r²SCAN gives Mn2Ti2O7 in C2/m a max. atomic spin moment m_s of 3.710 μB.
r²SCAN predicts that Ag2CoBi in Fm-3m has a max. atomic spin moment m_s of 1.975 μB.
GGA-PBEsol predicts that HfVTi2O8 in Cmm2 (-0.5% biaxial strain in the (100) plane) has a max. atomic spin moment m_s of 0.878 μB, an E(ε) − E(0) of 1.095 meV/atom and an average in-plane stress (tensile positive) of -2.900 GPa.
GGA-PBE predicts that HgV2P4O14 in P-1 (biaxially strained by -1% in the (010) plane) has a max. atomic spin moment m_s of 1.409 μB.
GGA-PBEsol predicts that BaMnS3 in P6_3/mmc (FM) has a max. atomic spin moment m_s of 2.702 μB.
GGA-PBEsol gives Cd3CuSn2O8 in Pm a max. atomic spin moment m_s of 0.549 μB, a D(E) averaged from about 0.4 eV below to about 0.4 eV above E_F of 0.090 states/eV per atom and a degree of spin polarisation around E_F of -26.31 %.
r²SCAN gives Na2Li6CrO6 in P6_3cm a max. atomic spin moment m_s of 1.840 μB.
PBE+U predicts that PbFeVO5 in C2/m has a max. atomic spin moment m_s of 4.250 μB.